* SnCSi6 [I2_12_12_1, No. 24]: r2SCAN meta-GGA (remark: doubtful: the cell and its end members may not have kept one structure) E_mix (ref. CSi3 and SnSi3, both P-4m2) 57.17 meV per atom
* Sn3CSi12 [Fmm2, No. 42]: DFT (PBEsol) (remark: doubtful: the cell and its end members may not have kept one structure) E_mix (ref. CSi3 and SnSi3, both P-4m2) 25.07 meV per atom